{"compound": "splitting of the germanium–hydrogen bond of Ge(GeH3)(SiH3)2–H (a cluster mimicking SiGe) by HF dissolved in water", "system": "3 further explicit waters, etchant at 1 mol/L, direct path with no adduct", "method": "ωB97M-V/SMD//B3LYP-D4", "remark": "this method missed its lab check", "electronic energy of the reactant complex relative to the isolated reactants [kJ mol⁻¹]": -22.7, "electronic energy of the transition state relative to the separated reactants (Ge-F forms, Ge-H breaks and H transfer) [kJ/mol]": 109.4, "electronic energy of the exit-channel complex relative to the separated-reactant asymptote [kJ mol⁻¹]": -3.9}
{"compound": "aqueous cleavage of the Si-Si bond of SiHF-Si on an edge of a ten-atom cage cut from silicon and capped with H, as on a (100) face (a cluster model of silicon) by acid hydrolysis with H3O⁺", "system": "3 further explicit waters, etchant at 1 mol/L, associative path", "method": "ωB97M-V/SMD//B3LYP-D4", "remark": "this method missed its lab check; probably too high, as the hydronium must stay beside the bond", "electronic energy of the reactant complex relative to the isolated reactants [kJ mol⁻¹]": -26.3, "electronic energy of the first transition state (Si–O bond formation with 2 hydrogen transfers) with respect to the isolated reactants [kJ mol⁻¹]": 56.3, "electronic energy of the intermediate (IM, adduct) relative to the separated-reactant asymptote [kJ mol⁻¹]": 52.5, "ΔEel of the second saddle point vs. separated reactants, Si-Si breaks and 2 H transfers [kJ mol⁻¹]": 73.4, "electronic energy of the exit-channel complex relative to the separated-reactant asymptote [kJ mol⁻¹]": -93.4}
{"compound": "aqueous F⁻-induced Si–Si bond cleavage in SiH3–SiH3, a cluster model for silicon", "system": "no further explicit waters, etchant at 1 mol/L, associative path", "method": "ωB97M-V/SMD//B3LYP-D4", "remark": "this method missed its lab check; with so few waters the separated reactants lie too high, so the etchant seems too reactive", "electronic energy of the reactant complex relative to the isolated reactants [kJ mol⁻¹]": -1.9, "electronic energy ΔE of the first TS (formation of the silicon-fluorine bond) with the isolated reactants as zero [kJ mol⁻¹]": -0.5, "electronic energy of the intermediate (IM, adduct) relative to the separated-reactant asymptote [kJ mol⁻¹]": -51.1, "electronic energy of the exit-channel complex relative to the separated-reactant asymptote [kJ mol⁻¹]": -13.4}
{"compound": "the aqueous oxidation of the In-As bond of In(OH)2(H2O)-AsH2 (a cluster model of InAs) by H2O2", "system": "4 further explicit waters, etchant at 1 mol/L, multistep oxidation", "method": "ωB97M-V/SMD//B3LYP-D4", "remark": "this method missed its lab check; includes the metal's uptake of water; the metal may hold too few waters", "electronic energy of the reactant complex relative to the isolated reactants [kJ mol⁻¹]": -86.5, "electronic energy of the first intermediate relative to the separated reactants (with the bond whole and no new group other than water on the metal after the oxidant has split) [kJ/mol]": -317.6, "second-step (2 H transfers) transition-state electronic energy relative to the reactants at infinite separation [kJ mol⁻¹]": -292.2, "electronic energy of the second intermediate relative to the separated reactants (with the bond whole and no new group other than water on the metal after the oxidant has split) [kJ/mol]": -338.0, "electronic energy of the exit-channel complex relative to the separated-reactant asymptote [kJ mol⁻¹]": -342.7}
{"compound": "aqueous-phase Si–C bond cleavage by H2O in a Si(OH)3-CH3 cluster model of low-k organosilicate glass", "system": "no further explicit waters, etchant at 1 mol/L, direct path with no adduct", "method": "ωB97M-V/SMD//B3LYP-D4", "remark": "this method missed its lab check", "electronic energy of the reactant complex relative to the isolated reactants [kJ mol⁻¹]": -17.7, "ΔEel of the TS relative to the separated reactants, concerted Si-O formation, Si-C breaking and H transfer [kJ mol⁻¹]": 180.1, "electronic energy of the exit-channel complex relative to the separated-reactant asymptote [kJ mol⁻¹]": -98.6}
{"compound": "the aqueous cleavage of the Si-O bond of Si-OH at a bridgehead of the cage Si(OSiH2O)3SiH (a cluster model of SiO2) by OH⁻", "system": "3 further explicit waters, etchant at 1 mol/L, associative path", "method": "ωB97M-V/SMD//B3LYP-D4", "remark": "this method missed its lab check", "electronic energy of the reactant complex relative to the isolated reactants [kJ mol⁻¹]": -97.8, "E_elec rel. to isolated reactants (TS1, Si-O formation/H transfer) [kJ mol⁻¹]": -32.0, "electronic energy of the intermediate (IM, adduct) relative to the separated-reactant asymptote [kJ mol⁻¹]": -89.1, "electronic energy ΔE of the second TS (rupture of the Si–O bond) measured from the separated reactants [kJ mol⁻¹]": -25.9, "electronic energy of the exit-channel complex relative to the separated-reactant asymptote [kJ mol⁻¹]": -98.2}
{"compound": "breaking of the Ge-O bond in a cluster model of GeO2, Ge(OGeH3)2(OH)-OGeH3, on reaction with HF in the aqueous phase", "system": "3 further explicit waters, etchant at 1 mol/L, associative path", "method": "ωB97M-V/SMD//B3LYP-D4", "remark": "this method missed its lab check", "electronic energy of the reactant complex relative to the isolated reactants [kJ mol⁻¹]": -43.4, "electronic energy ΔE of the first TS (formation of the germanium-fluorine bond) with the isolated reactants as zero [kJ mol⁻¹]": -17.1, "Eel(INT1, adduct) − Eel(separated reactants) [kJ mol⁻¹]": -43.8, "relative electronic energy of TS2 (H transfer, separated reactants as zero) [kJ mol⁻¹]": -37.6, "E_elec rel. to isolated reactants (2nd intermediate, adduct) [kJ mol⁻¹]": -62.6, "relative electronic energy of intermediate 3 (adduct, separated reactants as zero) [kJ mol⁻¹]": -61.8}
{"compound": "Si–O bond cleavage in the low-k organosilicate cluster model Si(OSiH3)(CH3)2–OSiH3 by HF with HCl in aqueous solution", "system": "3 further explicit waters, etchant at 1 mol/L, its parts already together, associative path", "method": "ωB97M-V/SMD//B3LYP-D4", "remark": "this method missed its lab check", "electronic energy of the reactant complex relative to the isolated reactants [kJ mol⁻¹]": -40.6, "electronic energy of the first transition state (Si–F bond formation with 3 hydrogen transfers) with respect to the isolated reactants [kJ mol⁻¹]": 14.5, "electronic energy of the intermediate (IM, adduct) relative to the separated-reactant asymptote [kJ mol⁻¹]": -1.2, "electronic energy ΔE of the second TS (rupture of the Si–O bond) measured from the separated reactants [kJ mol⁻¹]": -0.4, "electronic energy of the exit-channel complex relative to the separated-reactant asymptote [kJ mol⁻¹]": -51.9}
{"compound": "breaking of the Mo-O bond in a cluster model of MoO3, MoO2(OH)-OMoO2OH, on reaction with HF in the aqueous phase", "system": "4 further explicit waters, etchant at 1 mol/L, a path on which the metal first binds the new group", "method": "ωB97M-V/SMD//B3LYP-D4", "remark": "this method missed its lab check; includes the metal's uptake of water; the metal may hold too few waters; forms with a further bridge, which can be much lower, were left out", "electronic energy of the reactant complex relative to the isolated reactants [kJ mol⁻¹]": -69.6, "E_elec rel. to isolated reactants (TS1, Mo-F formation/H transfer) [kJ mol⁻¹]": -59.7, "electronic energy change from separated reactants to the intermediate in which the metal has gained a ligand other than water and the bond is still intact [kJ mol⁻¹]": -112.8, "electronic energy of the second transition state (Mo–O bond breaking with hydrogen transfer) with respect to the isolated reactants [kJ mol⁻¹]": -51.3, "electronic energy of the exit-channel complex relative to the separated-reactant asymptote [kJ mol⁻¹]": -87.6}
{"compound": "the aqueous cleavage of the Si-Si bond of SiF3-SiH(SiH3)2 (a cluster model of silicon) by HF", "system": "3 further explicit waters, etchant at 1 mol/L, associative path", "method": "ωB97M-V/SMD//B3LYP-D4", "remark": "this method missed its lab check", "electronic energy of the reactant complex relative to the isolated reactants [kJ mol⁻¹]": -29.5, "E_elec rel. to isolated reactants (TS1, Si-F formation/H transfer) [kJ mol⁻¹]": -25.9, "Eel(INT1, adduct) − Eel(separated reactants) [kJ mol⁻¹]": -60.8, "electronic energy of transition state 2, where the silicon–silicon bond breaks, relative to infinitely separated reactants [kJ mol⁻¹]": 36.5, "relative electronic energy of the second intermediate (bond cleaved, new group at the center, separated reactants set to zero) [kJ mol⁻¹]": 30.7, "electronic energy of the exit-channel complex relative to the separated-reactant asymptote [kJ mol⁻¹]": -151.4}
{"compound": "the aqueous cleavage of the Si-N bond of Si(OH)3-NHSiH3 (a cluster model of silicon nitride) by acid hydrolysis with H3O⁺", "system": "1 further explicit water, etchant at 1 mol/L, associative path", "method": "ωB97M-V/SMD//B3LYP-D4", "remark": "this method missed its lab check; with so few waters the separated reactants lie too high, so the etchant seems too reactive", "electronic energy of the reactant complex relative to the isolated reactants [kJ mol⁻¹]": -52.6, "electronic energy ΔE of the first TS (formation of the silicon-oxygen bond) with the isolated reactants as zero [kJ mol⁻¹]": -51.5, "electronic energy of the intermediate (IM, adduct) relative to the separated-reactant asymptote [kJ mol⁻¹]": -62.2, "electronic energy of the second transition state (Si–N bond breaking with hydrogen transfer) with respect to the isolated reactants [kJ mol⁻¹]": -22.9, "electronic energy of the exit-channel complex relative to the separated-reactant asymptote [kJ mol⁻¹]": -110.6}
{"compound": "NH3-facilitated reaction of water with Si(SiH3)2F-SiH3 (a silicon cluster model) that breaks the Si–Si bond in aqueous solution", "system": "3 further explicit waters, etchant at 1 mol/L, associative path", "method": "ωB97M-V/SMD//B3LYP-D4", "remark": "this method missed its lab check", "electronic energy of the reactant complex relative to the isolated reactants [kJ mol⁻¹]": -43.2, "E_elec rel. to isolated reactants (TS1, Si-O formation/H transfer) [kJ mol⁻¹]": -27.9, "Eel(INT1, adduct) − Eel(separated reactants) [kJ mol⁻¹]": -51.3, "electronic energy of transition state 2, where the silicon–silicon bond breaks, relative to infinitely separated reactants [kJ mol⁻¹]": -21.2, "relative electronic energy of the second intermediate (bond cleaved, new group at the center, separated reactants set to zero) [kJ mol⁻¹]": -20.8, "electronic energy ΔE of the third TS (transfer of H) measured from the isolated reactants [kJ mol⁻¹]": -6.5}
{"compound": "NH3-mediated Ge–Si bond hydrolysis in GeH(OH)2–SiH3 (SiGe cluster model) in water", "system": "3 further explicit waters, etchant at 1 mol/L, associative path", "method": "ωB97M-V/SMD//B3LYP-D4", "remark": "this method missed its lab check", "electronic energy of the reactant complex relative to the isolated reactants [kJ mol⁻¹]": -47.2, "E_elec rel. to isolated reactants (TS1, Ge-O formation/H transfer) [kJ mol⁻¹]": -11.8, "Eel(INT1, adduct) − Eel(separated reactants) [kJ mol⁻¹]": -21.7, "electronic energy ΔE of the second TS (rupture of the Ge–Si bond) measured from the separated reactants [kJ mol⁻¹]": 53.0, "relative electronic energy of the second intermediate (bond cleaved, new group at the center, separated reactants set to zero) [kJ mol⁻¹]": 40.4, "electronic energy ΔE of the third TS (transfer of H) measured from the isolated reactants [kJ mol⁻¹]": 59.4}
{"compound": "breaking by HF2⁻ in the presence of NH4⁺, in water, of the Si-Si bond of an edge SiHF-Si on a ten-atom silicon cage capped with H (a (100)-face cluster model of silicon)", "system": "3 further explicit waters, etchant at 1 mol/L, its parts already together, associative path", "method": "ωB97M-V/SMD//B3LYP-D4", "remark": "this method missed its lab check", "electronic energy of the reactant complex relative to the isolated reactants [kJ mol⁻¹]": -44.3, "E_elec rel. to isolated reactants (TS1, Si-F formation/H transfer) [kJ mol⁻¹]": -36.8, "Eel(INT1, adduct) − Eel(separated reactants) [kJ mol⁻¹]": -49.2, "relative electronic energy of the second intermediate (bond cleaved, new group at the center, separated reactants set to zero) [kJ mol⁻¹]": -1.6, "electronic energy of the third TS with respect to the isolated reactants, Si-O bond forming coupled with H transfer [kJ mol⁻¹]": 13.2, "electronic energy of the exit-channel complex relative to the separated-reactant asymptote [kJ mol⁻¹]": -151.9}
{"compound": "oxidation of the Si–Ge bond in the SiGe cluster model SiF3-Ge(GeH3)3 by H2O2 in aqueous solution", "system": "3 further explicit waters, etchant at 1 mol/L, multistep oxidation", "method": "ωB97M-V/SMD//B3LYP-D4", "remark": "this method missed its lab check", "electronic energy of the reactant complex relative to the isolated reactants [kJ mol⁻¹]": -26.5, "E_elec rel. to isolated reactants (TS1, Si-O formation/H transfer) [kJ mol⁻¹]": -20.4, "electronic energy of the intermediate (IM, adduct) relative to the separated-reactant asymptote [kJ mol⁻¹]": -32.4, "ΔE(TS2) relative to separated reactants, Ge-O formation with Si-Ge and O-O cleavage and H transfer [kJ mol⁻¹]": 8.2, "electronic energy of the exit-channel complex relative to the separated-reactant asymptote [kJ mol⁻¹]": -497.3}
{"compound": "the aqueous cleavage of the Ti-N bond of Ti(OOH)(OH)2-NHTi(OH)3 (a cluster model of titanium nitride in peroxide) by HF with H3O⁺", "system": "3 further explicit waters, etchant at 1 mol/L, its parts already together, a path on which the metal first binds the new group", "method": "ωB97M-V/SMD//B3LYP-D4", "remark": "this method missed its lab check; includes the metal's uptake of water; the metal may hold too few waters; forms with a further bridge, which can be much lower, were left out", "electronic energy of the reactant complex relative to the isolated reactants [kJ mol⁻¹]": -150.7, "electronic energy ΔE of the first TS (formation of the titanium-fluorine bond) with the isolated reactants as zero [kJ mol⁻¹]": -105.6, "electronic energy change from separated reactants to the intermediate in which the metal has gained a ligand other than water and the bond is still intact [kJ mol⁻¹]": -181.2, "electronic energy ΔE of the second TS (rupture of the Ti–N bond) measured from the separated reactants [kJ mol⁻¹]": -135.4, "electronic energy of the exit-channel complex relative to the separated-reactant asymptote [kJ mol⁻¹]": -268.3}